Simulation summary

* CrCoRu2 (space group P4/mmm): DFT-r2SCAN atomic volume 12.8 Å³ per atom
* MnSn3S6 (space group P21/m): DFT-r2SCAN shear modulus G 21.3 GPa, tensile modulus 55.2 GPa, Poisson's ratio 0.29, density 4.47 g/cm3, inverse volume compressibility 41.0 GPa, universal anisotropy index A^U 1.1
* monoclinic Na₂Sr₃PaS₆ (space group C2/m, No. 12): DFT-HSE06 calculated min. direct gap 2.13 eV
* monoclinic Gd₂Te₄O₁₁ (space group C2/c, No. 15): DFT-r2SCAN avg. spin mag. moment per Gd (own + induced) 7 μ_B
* triclinic KCu₂PdBr₈ (space group P1̄, No. 2): r²SCAN+U+rVV10 K-site Vzz -1.69 ×10²¹ V/m², K quadrupolar asymmetry parameter ηQ 0.80, abs(CQ) for K 2.47 MHz, highest ν_NQR(K) 1.36 MHz, Cu-site Vzz 6.67 ×10²¹ V/m², Cu quadrupolar asymmetry parameter ηQ 0.91
* hexagonal CsCdBr₃: r²SCAN+rVV10 in-plane electron effective mass m*ab 0.32 m_e, electron effective mass along c 0.43 m_e
* monoclinic Ba₂BS₆ (space group P2₁/c, No. 14): r²SCAN+rVV10 electron effective mass along b 1.9 m_e, electron effective mass me* at 2° from a 9.7 m_e, electron effective mass at 2° from the normal to the ab plane 22 m_e
* V4GeC2P (space group P-6m2): DFT-r2SCAN imaginary part of the dielectric constant due to interband transitions at 3 eV 12, imaginary part of the dielectric constant due to interband transitions at 5 eV 14
* rhombohedral Cs₃RbK₄Br₈ (space group R3̄m, No. 166): r²SCAN + SOC valence-band spin splitting 0.00 meV, spin-splitting coefficient αVB 0.00 eV Å, spin-splitting energy ΔE (CB) 0.00 meV, conduction-band spin-splitting coefficient α 0.00 eV Å
* MoNiP (space group P-62m): DFT-r2SCAN imaginary part of the dielectric constant due to interband transitions at 0.5 eV 61, imaginary part of the dielectric constant due to interband transitions at 0.75 eV 40, imaginary part of the dielectric constant due to interband transitions at 1 eV 29, imaginary part of the dielectric constant due to interband transitions at 1.25 eV 34, imaginary part of the dielectric constant due to interband transitions at 1.5 eV 31, imaginary part of the dielectric constant due to interband transitions at 2 eV 20
* monoclinic KNa₃RuO₅ (space group C2/m, No. 12): DFT-r2SCAN first-neighbor distance r(Ru–O) 1.79 Å, first-neighbor distance r(Na–O) 2.24 Å, first-neighbor distance r(K–O) 2.79 Å
* orthorhombic Mg₅CuAu₆ (space group Immm, No. 71): DFT-r2SCAN compression modulus 99 GPa
* monoclinic CaYMo₂O₆ (space group Pm, No. 6): DFT-HSE06 maximum absolute site-projected moment within Mo spheres 1.60 μ_B
* Mn3S4 (space group Fd-3m): DFT-r2SCAN atomic volume 18.9 Å³ per atom
* monoclinic CrPaS₄ (space group C2/c, No. 15): DFT-r2SCAN net magnetization 0.50 μB per atom
* tetragonal Zr₄RuBi₂ (space group I4/mcm, No. 140): DFT-r2SCAN shortest Ru–Ru distance 2.73 Å, first-neighbor distance r(Zr–Ru) 2.77 Å, first-neighbor distance r(Zr–Bi) 3.06 Å
* tetragonal Y₂Sc₄Sn₃O₂ (space group I4/mmm, No. 139): DFT-r2SCAN net magnetization 0.05 μB per atom
* Ca3Rh2As4 (space group C2/m): DFT-r2SCAN ρ × λ (worst axis) 212 ×10⁻¹⁶ Ω m²
* tetragonal Cu₂AuGaSe₄ (space group I4̄2m, No. 121): DFT-r2SCAN E_f -0.30 eV per atom
* rhombohedral K₃Na₃VBr₈ (space group R3̄m, No. 166): r²SCAN+U+rVV10 shifted to the HSE06 gap lowest photon energy with direct absorption coefficient α_dir ≥ 1 μm⁻¹ 5.89 eV, calculated excess of the optical onset over the energy gap 1.85 eV, lowest photon energy with direct absorption coefficient α_dir ≥ 10 μm⁻¹ 6.07 eV, coefficient of direct absorption for 589 nm light 0.00 per μm, photovoltaic efficiency limit of a 0.5 μm film from direct optical transitions 0.0 %
* LaCu2Sn2 (space group I4/mmm): DFT-r2SCAN reflectivity (450 nm) 51 %, reflectivity (550 nm) 51 %, reflectivity (633 nm) 49 %, reflectivity (650 nm) 50 %
* monoclinic EuYSi₂O₇ (space group C2, No. 5): DFT-r2SCAN calculated min. direct gap 0.74 eV
* cubic TiCrFeAl (space group F4̄3m, No. 216): DFT-r2SCAN hull distance 4 meV atom⁻¹, cohesive energy (E_coh) 4.38 eV per atom, density 5.71 g/cm3
* hexagonal Zr₆Bi₂P (space group P6̄2m, No. 189): DFT-r2SCAN shear modulus G 53.3 GPa, tensile modulus 138 GPa, Poisson's ratio 0.30, density 8.31 g/cm3, inverse volume compressibility 113 GPa, universal anisotropy index A^U 0.21
* cubic Ho₂Sn₂O₇ (space group Fd3̄m, No. 227): DFT-r2SCAN 11 component of the elastic stiffness tensor in Voigt notation 346 GPa, 12 component of the elastic stiffness tensor in Voigt notation 114 GPa, 44 component of the elastic stiffness tensor in Voigt notation 98.5 GPa
* tetragonal NiIr₈ (space group I4/mmm, No. 139): DFT-r2SCAN DOS at the Fermi level (SOC included) 1.09 per eV per atom, E_coh (SOC) 6.17 eV per atom
* Fr4Mn3F10 (space group I4/mmm): r²SCAN+U 3d orbital population per Mn atom (occupied states) 5.1, occupied Mn 3d band centre relative to the VBM -1.75 eV, 2p orbital population per F atom (occupied states) 5.8, occupied F 2p band centre relative to the VBM -3.34 eV
* rhombohedral K₄HgBi₂ (space group R3̄m, No. 166): DFT-r2SCAN r2SCAN band gap without spin-orbit coupling 0.80 eV
* rhombohedral BiPt₄Te₈ (space group R3̄m, No. 166): r²SCAN+rVV10 volume-normalized absorption cross section of a small nanosphere in water (400–700 nm) 21 μm²/μm³, volume-normalized absorption cross section of a small nanosphere in water (700–1350 nm) 5.7 μm²/μm³
* SrLaO2I (space group Cmcm): r²SCAN+rVV10 electron effective mass along c 0.90 m_e, conduction-band effective mass along a 0.93 m_e, electron effective mass along b 9.2 m_e
* monoclinic Cs₃PmDy₂Te₆ (space group C2/m, No. 12): r²SCAN+rVV10 (remark: 4f levels left out) hull distance 2 meV atom⁻¹, density 5.76 g/cm3, DFT+SOC formation energy -1.654 eV per atom
* BaMgIn3 (space group I4mm): DFT-r2SCAN 5p orbital population per Ba atom (occupied states) 6.0, Ba 5p-band center vs. EF (occupied states) -14.02 eV, 5s orbital population per In atom (occupied states) 1.3, In 5s-band center vs. EF (occupied states) -5.30 eV, 5p orbital population per In atom (occupied states) 2.5, In 5p-band center vs. EF (occupied states) -2.32 eV